Computed values

1. a free-standing (101) film of 12 cation layers cut from non-polar orthorhombic (Pbcn) Hf0.5Zr0.5O2, indexed on a 4.9 × 5.7 × 5.2 Å cell, Hf and Zr in alternate planes, bare: one-shot HSE06 on r2SCAN+rVV10 orbitals and geometries (remark: this method missed its lab check; the k-mesh can miss a band edge) E_vac − E_VBM(bulk) on the side with the higher vacuum level 8.08 eV, bulk-based ionization potential (IP) of the surface with lower E_vac 8.00 eV
2. diffusion of the Al vacancy along the Σ5 (310)[001] symmetric tilt grain boundary in θ-CuAl2: RPBE (remark: not checked against measurements) E_seg relative to the same defect in bulk CuAl2 (negative = bound) -0.77 eV
3. amorphous InGaZnO4 (cooled at 270 K/ps), Zn atom (bonded to 4 O; 2.74 Å from the defect) at an O vacancy (charge +2; the missing O was bonded to 1 In, 1 Ga and 2 Zn; nearest metals Ga at 2.2 Å, In at 2.4 Å, Zn at 2.7 Å, Zn at 2.9 Å and Ga at 3.3 Å): r²SCAN (remark: such values missed their lab check; a learned potential made the glass) zinc-67 quadrupolar coupling C_Q -30.3 MHz, asymmetry parameter of the nuclear quadrupole interaction 0.81
4. near-interfacial V_O in an amorphous HfO2/InGaZn4O7 bilayer, both layers amorphous, a-HfO2 side, 3.1 Å from interface 2, local coordination 3 Hf + 1 Zn, Fermi level at the valence band maximum of a-InGaZn4O7, O2 molecule reference: HSE (remark: one site in one model; a nearby site is lower; a lower state of another sort isn't counted; not converged with the cell's size; a lower structure may be missing; not checked against measurements) formation energy, charge state +2 -2.03 eV
5. amorphous SiO2 slab bearing 4.1 OH per square nanometer of surface, band of the O-H stretch of hydrogen-bonded OH bonded to Si (the higher in wavenumber of 2 such; one mode per cell) at the reacting site before the step O-H* + SiMe2(NMe2)2 → O-SiMe(NMe2)2* + CH4, A_cell = 1.5 nm²: GGA-PBEsol (remark: not checked against measurements; one small patch, and a learned potential made the glass) IR band intensity per simulation cell (electric field along the surface normal) 12 km/mol
6. O-site F in amorphous In-Ga mixed oxide ([In]:[Ga] = 2:1): HSE06 (relaxed in HSE06) (remark: a learned potential made the glass; not checked against measurements; some of its traps are shallow in r2SCAN, and may ionise in a larger cell) site-to-site variation (standard deviation) of the +1/-1 defect level 0.35 eV
7. beta-Si3N4 (space group P63/m), interstitial Pt, charge +1, spin 1/2, about Ci symmetry, nucleus: Si with 4 N at 1.73 to 1.78 Å, 3.45 Å from the atom with the most spin, mean of 4 alike: HSE (remark: the isotropic part lacks core polarization) ²⁹Si isotropic hyperfine coupling constant 2.50 MHz, anisotropic ²⁹Si hyperfine constant b (A∥ = a + 2b) 0.30 MHz
8. the reaction Al(CH3)2I* → Al(CH3)I* + CH3* on Mo(111): rev-vdW-DF2 Al-C bond length in the transition state (breaking bond) 2.63 Å, ν_imag of the transition state (magnitude, slab frozen) 52 cm^-1, net Bader charge of the adsorbate at the transition state -0.45 e, E_ZPE(TS) − E_ZPE(IS) -0.03 eV
9. gas-phase reaction ZnH(OiPr) → ZnH(OH) + propene: r2SCAN-D4//PBE0-D3(BJ) (remark: not checked against measurements) H_TS − H_reactants at 298 K, single step 235.8 kJ mol⁻¹
10. Nb_Mo+V_Te defect complex in free-standing 2H-MoTe2 single layer: rev-vdW-DF2 (remark: such values missed their lab check) (0/+) thermodynamic transition level above the valence band edge -0.22 eV, donor ionization energy (0/+) 1.33 eV, (+1/0) charge transition level relative to the vacuum level -5.30 eV, acceptor ionization energy (-/0) 0.34 eV, (-/0) thermodynamic transition level below the conduction band edge 0.77 eV, (0/-1) charge transition level relative to the vacuum level -4.74 eV
11. gas-phase dissociation SiH3Et⁺ → SiH2Et⁺ + H: ωB97M-V//ωB97X-D3(BJ) (remark: not checked against measurements) ΔE_diss(0 K) 1.16 eV
12. HF-induced splitting of GeF3-OGe(OH)3 (GeO2 model cluster) at its Ge–O bond with H3O⁺ as co-reactant under aqueous conditions, 3 more waters included explicitly, 1 mol dm⁻³ etchant with its components already associated, proceeds associatively, not by the lowest path found: ωB97M-V/SMD//B3LYP-D4 (remark: this method missed its lab check; rough, as a constrained structure stands in for a saddle) Δ‡G at 25 °C (greatest increase from the reactants or any preceding local minimum) 40.6 kJ mol⁻¹
13. Ta vacancy (V_Ta) in amorphous Ta4N, average over sites: RPBE on r2SCAN geometries (remark: not checked against measurements; a learned potential made the glass; sites were chosen for an easy hop of the host's atom) energy to form the vacancy, with the removed Ta atom placed in bulk Ta 2.77 eV
14. AlN(10-10) fully covered with Al–NH2 and N–H groups (one adsorbate per top-layer Al or N), band of the rock of NH2 bonded to Al (3 modes per cell) at the reacting site after the step N-H* + MoO2Cl2 → N-MoO2Cl* + HCl, A_cell = 0.9 nm²: r2SCAN+rVV10 (remark: not checked against measurements; the product may have lower forms; less sure, as it couples to atoms that were held) IR band intensity per simulation cell (electric field along the surface normal) 10 km/mol
15. Si(001)–Si4O5N2 interface, O atom (bonded to 3 Si at 1.77 to 1.80 Å; 0.2 Å from the defect's centre; 3.6 Å into the amorphous Si4O5N2 from the interface) at an N vacancy (charge +1; 3.7 Å into the amorphous Si4O5N2 from the interface) in a stack: HSE06 ΔSCF (remark: atoms' shifts narrowly missed their lab check; one small model of the interface; atoms move off their sites) O 1s binding energy shift relative to the average inside the defect-free amorphous Si4O5N2 2.82 eV
16. (100) surface of Si0.5Ge0.5 in the 2×1 reconstruction with one Cl at each end of every dimer, etch step (*Ge)SiCl3 → *GeCl + SiCl2(g) (SiCl2 leaving; once the site has reacted with 2 HCl), reactant geometry at the Si center: r(Si-Cl) = 2.03, 2.03, 2.04 Å, r(Si-Ge) = 2.43 Å, the 2.03 and 2.43 Å bonds both dissociate, in-plane cell area 1.22 nm²: HSE06-D3(BJ)//r2SCAN+rVV10 with a ωB97M-V cluster correction (remark: r2SCAN+rVV10 missed its lab check on desorption; includes the strain of a crowded layer; may include the relief of strain in an etched pit; one random arrangement of the alloy) ΔE_rxn (to separated products) 1.76 eV, desorption energy of the gas-phase product 0.48 eV